{"formula": "magnesium lead hydride MgPb2H", "sg": "P4/nmm, #129", "xc": "r2SCAN", "formation energy [eV per atom]": -0.05}